| formula | case | theory | remark | result |
|---|---|---|---|---|
| oxygen vacancy near the a-SiO<sub>2</sub>/a-InGaZnO<sub>4</sub> interface | interface 2, depth 5.6 Å into a-SiO<sub>2</sub>, 2 silicon neighbors | HISS | one site in one model; a metastable level in HSE06; the same calculation in HSE06 missed its lab check | transition level above valence band of amorphous InGaZnO4 (+1/0) 1.18 eV |
| oxygen vacancy near the a-Al<sub>2</sub>O<sub>3</sub>/a-InGaZnO<sub>4</sub> interface | d = 5.1 Å from interface 2 into a-InGaZnO<sub>4</sub>, first shell 2 In / 2 Zn | HISS | one site in one model; the glass itself may hold the carrier; includes a wider rearrangement of the stack; not converged with the cell's size; a lower structure may be missing; the same calculation in HSE06 missed its lab check | transition level above valence band of amorphous InGaZnO4 (+2/0) 3.32 eV |